First-principles data

Compound & System & Functional & Remark & Result \\
\hline
surface reaction CCCH2O_ads → CCCHO_ads + H_ads on single-crystal Ir(100) & - & harmonic transition-state theory on optB88-vdW//rev-vdW-DF2 & the same calculation in rev-vdW-DF2 missed its lab check on barriers & log10 of the forward rate constant in s⁻¹ at 200 °C 4.4; log10 of the forward rate constant in s⁻¹ at 300 °C 5.9; log10 of the forward rate constant in s⁻¹ at 400 °C 6.9; log10 of the reverse reaction rate per site in s⁻¹ at unit coverages and 300 °C 2.1 \\
dissociation of adsorbed CH3N(CH3)CH2C(CH3)O into CH3CCH2N(CH3)CH3* and O* on Al-terminated NiAl(100) & - & harmonic transition-state theory on rev-vdW-DF2 & this method missed its lab check on barriers & log10 of the forward rate constant in s⁻¹ at 200 °C 5.7; log10 of the forward rate constant in s⁻¹ at 300 °C 7.1; log10 of the forward rate constant in s⁻¹ at 400 °C 8.0; log10 of the reverse reaction rate per site in s⁻¹ at unit coverages and 300 °C -2.7; reactive sticking coefficient at 300 °C (log10) 0.0 \\
dissociation of adsorbed Nb(CH3)3Cl2 into adsorbed Nb(CH3)2Cl2 and CH3 on Si-terminated NbSi2(10-12) with 7.8 preadsorbed Cl atoms per nm² & 1.53 nm² surface supercell & harmonic transition-state theory on RPBE//rev-vdW-DF2 & the surface itself rearranges; an adsorbed state may be short-lived; the layer has a lower arrangement that the search missed; DFT didn't follow the whole path; may be too fast, as any rise to the separated fragments isn't counted; the reactant is unbound in this method, so this means little & log10 of the forward rate constant in s⁻¹ at 200 °C -2.1; log10 of the forward rate constant in s⁻¹ at 300 °C 0.4; log10 of the forward rate constant in s⁻¹ at 400 °C 2.2 \\
the reaction SiHCl3* → SiCl3* + H* on Co/Si-terminated CoSi(100) precovered with 1.3 iPr-amd per nm² & 1.56 nm² cell, iPr-amd: N,N'-diisopropylacetamidinate & harmonic transition-state theory on rev-vdW-DF2 & this method missed its lab check on clean surfaces' barriers; may be too fast, as any rise to the separated fragments isn't counted & log10 of the forward rate constant in s⁻¹ at 200 °C 9.2; log10 of the forward rate constant in s⁻¹ at 300 °C 9.8; log10 of the forward rate constant in s⁻¹ at 400 °C 10.3 \\
HCl* → Cl* + H* step on Si-terminated NiSi2(111) carrying a preadsorbed chlorine density of 9.5 per nm² & 1.15 nm² surface supercell & harmonic transition-state theory on rev-vdW-DF2 & this method missed its lab check on clean surfaces' barriers; the surface itself rearranges; the layer rearranges into a higher form than its reference, and a lower one may exist & log10 of the forward rate constant in s⁻¹ at 200 °C -0.9; log10 of the forward rate constant in s⁻¹ at 300 °C 1.2; log10 of the forward rate constant in s⁻¹ at 400 °C 2.7; log10 of the reverse reaction rate per site in s⁻¹ at unit coverages and 300 °C 2.6; log₁₀ of the reaction probability per gas-surface collision at 300 °C, without blocking by the layer -11.3 \\
reaction Rh(CH2CHCH2)(CO)2* + O* → Rh(CO)2* + CH2CH(CH2)O* on the Rh(100) surface & - & harmonic transition-state theory on RPBE//rev-vdW-DF2 & the saddle is only one stage's, and another may be higher; a much lower path may exist; DFT didn't follow the whole path & log10 k_fwd (s⁻¹ per site, unit coverages) at 200 °C -0.3; log10 k_fwd (s⁻¹ per site, unit coverages) at 300 °C 2.0; log10 k_fwd (s⁻¹ per site, unit coverages) at 400 °C 3.6; log10 of the reverse reaction rate per site in s⁻¹ at unit coverages and 300 °C 4.2 \\
reaction Ni(EtCp)2* + H* → Ni(EtCp)* + EtCpH* on Ni/Si-terminated NiSi(010) (axes b < a < c) & EtCpH: 1-ethylcyclopentadiene & harmonic transition-state theory on optB88-vdW//rev-vdW-DF2 & the same calculation in rev-vdW-DF2 missed its lab check on barriers; the path may rise further; only an estimate, as no saddle converged & log10 k_fwd (s⁻¹ per site, unit coverages) at 200 °C 0.3; log10 k_fwd (s⁻¹ per site, unit coverages) at 300 °C 2.7; log10 k_fwd (s⁻¹ per site, unit coverages) at 400 °C 4.4; log10 of the reverse reaction rate per site in s⁻¹ at unit coverages and 300 °C -15.8 \\
loss of one H atom from adsorbed CH2CHC to the Si/Ti-terminated Ti5Si3(0001) surface, leaving CHCHC* and H* & - & harmonic transition-state theory on optB88-vdW//rev-vdW-DF2 & the same calculation in rev-vdW-DF2 missed its lab check on barriers; the program warned about an electronic state & log10 of the forward rate constant in s⁻¹ at 200 °C 5.2; log10 of the forward rate constant in s⁻¹ at 300 °C 6.6; log10 of the forward rate constant in s⁻¹ at 400 °C 7.5; log10 of the reverse reaction rate per site in s⁻¹ at unit coverages and 300 °C -5.2 \\
reaction Co(iPr-amd)2* → Co(CH3CH(CH3)NC(CH2)NCH(CH3)CH3)(iPr-amd)* + H* on Si-terminated CoSi2(111) precovered with 2.0 N(CH3)2 per nm² & 1.49 nm² cell, iPr-amd: N,N'-diisopropylacetamidinate & harmonic transition-state theory on RPBE//rev-vdW-DF2 & may be too fast, as any rise to the separated fragments isn't counted; may be bound too weakly, as this method favours another spin; the reactant is unbound in this method, so this means little & log10 of the forward rate constant in s⁻¹ at 200 °C -9.9; log10 of the forward rate constant in s⁻¹ at 300 °C -6.2; log10 of the forward rate constant in s⁻¹ at 400 °C -3.5 \\
the reaction RuO4* → RuO3* + O* on Al-terminated RuAl(100) precovered with 16.7 H per nm² & 1.07 nm² cell & harmonic transition-state theory on RPBE//rev-vdW-DF2 & the surface itself rearranges; the layer rearranges into a higher form than its reference, and a lower one may exist; the saddle has no imaginary mode on a rigid slab; may be too fast, as any rise to the separated fragments isn't counted & log10 of the forward rate constant in s⁻¹ at 200 °C 4.2; log10 of the forward rate constant in s⁻¹ at 300 °C 5.8; log10 of the forward rate constant in s⁻¹ at 400 °C 6.9 \\
the reaction Mo((CH3)3CN)2(N(CH3)2)2* → Mo((CH3)3CN)(N(CH3)2)2* + (CH3)3CN* on Mo(110) precovered with 2.3 (CH3)3CN per nm² & 1.75 nm² cell & harmonic transition-state theory on r²SCAN+rVV10//rev-vdW-DF2 & the same calculation in rev-vdW-DF2 missed its lab check on clean surfaces' barriers; may be too fast, as any rise to the separated fragments isn't counted & log10 of the forward rate constant in s⁻¹ at 200 °C 3.1; log10 of the forward rate constant in s⁻¹ at 300 °C 4.8; log10 of the forward rate constant in s⁻¹ at 400 °C 6.0 \\
reaction HF* → F* + H* on Si-terminated IrSi(011) (axes b < a < c) precovered with 10.2 F per nm² & 1.57 nm² surface supercell & harmonic transition-state theory on RPBE//rev-vdW-DF2 & the surface itself rearranges; the layer rearranges into a lower form than its reference; an adsorbed state may be short-lived; the layer has a lower arrangement that the search missed; counts from the reactant's rearranged layer; the search may have missed a lower arrangement of the layer; may include a further rebuilding of the surface & log10 of the forward rate constant in s⁻¹ at 200 °C 3.3; log10 of the forward rate constant in s⁻¹ at 300 °C 4.8; log10 of the forward rate constant in s⁻¹ at 400 °C 5.9 \\
reaction Ru(MeCp)2* → Ru(cyclo[C(CH2)CHCHCHCH])(MeCp)* + H* on Ru(0001) precovered with 7.5 NH per nm² & 1.59 nm² surface supercell & harmonic transition-state theory on optB88-vdW//rev-vdW-DF2 & the same calculation in rev-vdW-DF2 missed its lab check on clean surfaces' barriers; the layer has a lower arrangement that the search missed; may be too fast, as any rise to the separated fragments isn't counted & log10 of the forward rate constant in s⁻¹ at 200 °C 0.9; log10 of the forward rate constant in s⁻¹ at 300 °C 3.0; log10 of the forward rate constant in s⁻¹ at 400 °C 4.5 \\
cyclo[CH2CH2CH2CH2CH2CH]* → cyclo[CH2CH2CH2CH2CHCH]* + H* step on tetragonal MoSi2(110) (Mo/Si termination) & - & harmonic transition-state theory on optB88-vdW//rev-vdW-DF2 & the same calculation in rev-vdW-DF2 missed its lab check on barriers; the barrier may be too low, as DFT didn't follow the whole path & log10 of the forward rate constant in s⁻¹ at 200 °C 5.4; log10 of the forward rate constant in s⁻¹ at 300 °C 6.8; log10 of the forward rate constant in s⁻¹ at 400 °C 7.8; log10 of the reverse reaction rate per site in s⁻¹ at unit coverages and 300 °C 5.6 \\
surface reaction CH3CHOH_ads → CH3COH_ads + H_ads on single-crystal Pt(111) & - & harmonic transition-state theory on optB88-vdW//rev-vdW-DF2 & the same calculation in rev-vdW-DF2 missed its lab check on barriers & log10 of the forward rate constant in s⁻¹ at 200 °C 8.4; log10 of the forward rate constant in s⁻¹ at 300 °C 9.2; log10 of the forward rate constant in s⁻¹ at 400 °C 9.7; log10 of the reverse reaction rate per site in s⁻¹ at unit coverages and 300 °C 4.9 \\
the reaction cyclo[CCCHCHCH]* → CHCHCHCC* on Al-terminated Ni2Al3(10-11) & - & harmonic transition-state theory on r²SCAN+rVV10//rev-vdW-DF2 & the same calculation in rev-vdW-DF2 missed its lab check on barriers & log10 of the forward rate constant in s⁻¹ at 200 °C -9.0; log10 of the forward rate constant in s⁻¹ at 300 °C -5.1; log10 of the forward rate constant in s⁻¹ at 400 °C -2.4; base-10 logarithm of the reverse reaction rate constant in s⁻¹ at 300 °C -0.5 \\